First-principles data

GGA-PBE predicts that NaMn2O4 (C2/m, monoclinic) has a heat of formation of -1.7 eV atom⁻¹.
r²SCAN+rVV10 gives Mn(OH)3·H2O (Pc) a heat of formation of -1.3 eV atom⁻¹.
r²SCAN+rVV10 predicts that RbP4N7 (Pnma, orthorhombic) has a ρ of 3.59 g cm⁻³, a decomposition energy ΔE_d (compound minus competing phases) of -45 meV atom⁻¹ and a cohesive energy E_c of 4.75 eV atom⁻¹.
r2SCAN meta-GGA gives Ca2LaGa (I4/mmm, tetragonal) a heat of formation of -0.1 eV atom⁻¹.
HSE06 hybrid DFT predicts that HgPdF6 (R-3, rhombohedral) has a calculated minimum direct band gap of 3.65 eV.
r2SCAN meta-GGA predicts that BaNbF7 (P21/m, monoclinic) has a heat of formation of -3.7 eV atom⁻¹.
GGA-PBE gives VMoO5 (vanadyl molybdate) (P4/nmm, tetragonal) a heat of formation of -2.2 eV atom⁻¹.
GGA-PBE predicts that Mg4Ti4B6O5 (R-3m, rhombohedral) has an atomic volume of 9 Å³ per atom.
r2SCAN meta-GGA predicts that Ti3Pd3GeP2 (P-62m, hexagonal) has a magnetization M of 0.0 μB per atom.
r2SCAN meta-GGA gives AgNiAsO4 (R-3, rhombohedral) a heat of formation of -1.1 eV atom⁻¹.
r2SCAN meta-GGA gives CoNi5Ga (Cm, monoclinic) (remark: the magnetic order is undecided) a maximum local moment m_max of 1.98 μ_B, a saturation magnetisation μ_0M_s of 0.66 T, a magnitude of the spin polarisation P at the Fermi energy of 67 % and an energy advantage of parallel spin alignment over the best alternative arrangement of 4 meV per magnetic atom.
r²SCAN+rVV10 gives CsPd2Sb2 (C2/m, monoclinic) a width of the central 80% of the occupied Pd d states of 3.01 eV.
r²SCAN+rVV10 predicts that K2TaVN4 (C2221, orthorhombic) (spin polarisation off) has an atomic volume of 17 Å³ per atom.
HSE06 hybrid DFT predicts that Li6BeF8 (Fm-3m, cubic) has an atomic volume of 8 Å³ per atom.
r2SCAN meta-GGA predicts that ScUO4 (Ibam, orthorhombic) has a ρ of 8.12 g cm⁻³, a decomposition energy ΔE_d (compound minus competing phases) of 13 meV atom⁻¹ and a cohesive energy E_c of 7.15 eV atom⁻¹.
r2SCAN meta-GGA gives UOsIrBe2 (P4/nmm, tetragonal) a magnetization M of 0.3 μB per atom.
HSE06 hybrid DFT gives Na2SnSiS4 (I-42m, tetragonal) a calculated minimum direct band gap of 2.85 eV.
r²SCAN+U predicts that Rb3VCl6 (R-3m, rhombohedral) has a magnetization M of 0.0 μB per atom.
r2SCAN meta-GGA predicts that Lu4O5I2 (P-4m2, tetragonal) has a heat of formation of -3.2 eV atom⁻¹.
r²SCAN+rVV10 gives AlWO4 (C2/m) a ρ of 7.73 g cm⁻³, a decomposition energy ΔE_d (compound minus competing phases) of -30 meV atom⁻¹ and a cohesive energy E_c of 6.68 eV atom⁻¹. Measurements on it find a density of 7.69 g/cm³ (single crystal).
GGA-PBE predicts that NdNbN2 (Fd-3m, cubic) has a ρ of 8.27 g cm⁻³ and a density of states at the Fermi energy of 0.41 per eV per atom.
DFT-LDA gives ZnB2O4 (zinc metaborate) (I-4, tetragonal) (compare: mixture) a calculated LDA band gap of 5.12 eV.
r²SCAN+rVV10 predicts that ZrCl4 (zirconium chloride) (P2/c, monoclinic) has a ρ of 2.85 g cm⁻³ and a cohesive energy E_c of 4.41 eV atom⁻¹. Measurements on it find a density of 2.8 g/cm³ (298 K) and a cohesive energy of 4.28 eV per atom (heats of formation).
an optimally tuned hybrid with spin-orbit coupling gives LuOBr (lutetium oxide bromide) (Pmmn, orthorhombic) a calculated energy band gap of 7.3 eV.
r2SCAN meta-GGA predicts that NaBaCrH6 (F-43m, cubic) has an energy cost of H2 loss of 0.67 eV per molecule and a first-step weight loss due to H2 release of 1.38 %.
r2SCAN meta-GGA predicts that Ta3Ni4Rh2Ga3 (I4/mmm, tetragonal) has an atomic volume of 14 Å³ per atom.
r²SCAN+U+rVV10 gives clinopyroxene CaCoSi2O6 a calculated energy band gap of 3.6 eV.
r2SCAN meta-GGA gives RuSi4P4 (P1, triclinic) a ρ of 3.55 g cm⁻³, a decomposition energy ΔE_d (compound minus competing phases) of 170 meV atom⁻¹ and a cohesive energy E_c of 4.52 eV atom⁻¹.
r2SCAN meta-GGA gives CaLaTi2O6 (R32, rhombohedral) a heat of formation of -3.5 eV atom⁻¹.
r2SCAN meta-GGA gives Zr3O (P6322, hexagonal) a heat of formation of -1.5 eV atom⁻¹.
HSE06 hybrid DFT predicts that LiBa2AgP2 (P-6m2, hexagonal) has a heat of formation of -0.9 eV atom⁻¹.
r²SCAN+rVV10 predicts that TmAgTe2 (P3m1, trigonal) has an atomic volume of 31 Å³ per atom.